Simulation summary

MgHf2TiN4 (Imma) | r²SCAN | interband ε2 (0.5 eV): 7.3 | interband ε2 (0.75 eV): 20 | interband ε2 (1 eV): 8.1 | interband ε2 (1.25 eV): 4.2 | interband ε2 (1.5 eV): 2.6 | interband ε2 (2 eV): 2.1
Sc2Pt2Zn (Immm) | r²SCAN | interband ε2 (3 eV): 9.9 | interband ε2 (5 eV): 9.2
HfCrZn4 (F-43m) | r²SCAN | interband ε2 (0.5 eV): 25 | interband ε2 (0.75 eV): 34 | interband ε2 (1 eV): 15 | interband ε2 (1.25 eV): 20 | interband ε2 (1.5 eV): 26 | interband ε2 (2 eV): 29
Cu2Sn (Fd-3m) | r²SCAN | interband ε2 (3 eV): 11 | interband ε2 (5 eV): 6.7
Sr2Zn3Ga4Sn (P-4m2) | r²SCAN | interband ε2 (0.5 eV): 44 | interband ε2 (0.75 eV): 25 | interband ε2 (1 eV): 19 | interband ε2 (1.25 eV): 20 | interband ε2 (1.5 eV): 23 | interband ε2 (2 eV): 25
NbV2Ir (P42/mmc) | r²SCAN | interband ε2 (0.5 eV): 84 | interband ε2 (0.75 eV): 87 | interband ε2 (1 eV): 59 | interband ε2 (1.25 eV): 51 | interband ε2 (1.5 eV): 49 | interband ε2 (2 eV): 39
ZrTa3V8 (P3m1) | r²SCAN | interband ε2 (0.5 eV): 82 | interband ε2 (0.75 eV): 57 | interband ε2 (1 eV): 50 | interband ε2 (1.25 eV): 40 | interband ε2 (1.5 eV): 39 | interband ε2 (2 eV): 37
SrMgAg2Al2 (P-3m1) | r²SCAN | interband ε2 (0.5 eV): 26 | interband ε2 (0.75 eV): 33 | interband ε2 (1 eV): 14 | interband ε2 (1.25 eV): 9.4 | interband ε2 (1.5 eV): 15 | interband ε2 (2 eV): 17
Hf2WRu5B2 (P4/mbm) | r²SCAN | interband ε2 (3 eV): 27 | interband ε2 (5 eV): 15
Mg3Pt (P63/mmc) | r²SCAN | interband ε2 (0.5 eV): 49 | interband ε2 (0.75 eV): 33 | interband ε2 (1 eV): 28 | interband ε2 (1.25 eV): 16 | interband ε2 (1.5 eV): 12 | interband ε2 (2 eV): 12
Y3PtGa3Ge2 (P-62m) | r²SCAN | interband ε2 (3 eV): 17 | interband ε2 (5 eV): 9.0
Ti2Co2Sn (R-3m) | r²SCAN | interband ε2 (3 eV): 17 | interband ε2 (5 eV): 9.2
ScPt2In (Fm-3m) | r²SCAN | interband ε2 (0.5 eV): 65 | interband ε2 (0.75 eV): 63 | interband ε2 (1 eV): 43 | interband ε2 (1.25 eV): 15 | interband ε2 (1.5 eV): 8.2 | interband ε2 (2 eV): 4.5
Zr3RhS (Cmcm) | r²SCAN | interband ε2 (0.5 eV): 52 | interband ε2 (0.75 eV): 47 | interband ε2 (1 eV): 36 | interband ε2 (1.25 eV): 32 | interband ε2 (1.5 eV): 29 | interband ε2 (2 eV): 20
MgRh2Zn3 (P21/m) | r²SCAN | interband ε2 (0.5 eV): 58 | interband ε2 (0.75 eV): 27 | interband ε2 (1 eV): 27 | interband ε2 (1.25 eV): 29 | interband ε2 (1.5 eV): 25 | interband ε2 (2 eV): 19
Zr5CuZn4 (P4/mmm) | r²SCAN | interband ε2 (0.5 eV): 54 | interband ε2 (0.75 eV): 41 | interband ε2 (1 eV): 30 | interband ε2 (1.25 eV): 25 | interband ε2 (1.5 eV): 23 | interband ε2 (2 eV): 25
Pd6ZnIn (P4/mmm) | r²SCAN | interband ε2 (0.5 eV): 59 | interband ε2 (0.75 eV): 48 | interband ε2 (1 eV): 25 | interband ε2 (1.25 eV): 17 | interband ε2 (1.5 eV): 22 | interband ε2 (2 eV): 22
Nb2P5 (Pnma) | r²SCAN | interband ε2 (3 eV): 16 | interband ε2 (5 eV): 19
ScWIr6 (P4/mmm) | r²SCAN | interband ε2 (3 eV): 29 | interband ε2 (5 eV): 12
Zr8Sn2Sb (C2/m) | r²SCAN | interband ε2 (3 eV): 15 | interband ε2 (5 eV): 9.6
TiOsP (P-62m) | r²SCAN | interband ε2 (3 eV): 18 | interband ε2 (5 eV): 9.1
FeNiGe4 (I4/mcm) | r²SCAN | interband ε2 (0.5 eV): 69 | interband ε2 (0.75 eV): 53 | interband ε2 (1 eV): 48 | interband ε2 (1.25 eV): 42 | interband ε2 (1.5 eV): 43 | interband ε2 (2 eV): 27
Y4IrAl12 (Im-3m) | r²SCAN | interband ε2 (3 eV): 15 | interband ε2 (5 eV): 9.5
Pd9Ag2Sb (P4/mmm) | r²SCAN | interband ε2 (3 eV): 10 | interband ε2 (5 eV): 5.5